Computed values

lutetium dititanate (Lu<sub>2</sub>Ti<sub>2</sub>O<sub>7</sub>) (C2/m), at 300 K | r²SCAN | frequency ω at which the normalized cumulative κ<sub>L</sub> of 100 nm grains reaches 50% 69 cm-1 | frequency ω at which the normalized cumulative κ<sub>L</sub> of 100 nm grains reaches 90% 335 cm-1
fluorite cerium(IV) oxide | r²SCAN | average linear thermal expansion coefficient at 300 K 10.7 ×10⁻⁶ K⁻¹ | mean coefficient of linear thermal expansion from 300 to 1000 K 11.8 ×10⁻⁶ K⁻¹ | full-QHA average linear expansion coefficient α at 300 K 11.4 ×10⁻⁶ K⁻¹ | thermodynamic Gruneisen parameter (300 K) 2.34 | (∂P/∂T)_V at 300 K 6.0 MPa/K | volumetric expansion from zero-point vibrations relative to the static lattice 0.68 % of volume; vs experiment: linear thermal expansion coefficient 13 10⁻⁶/K (approximate value)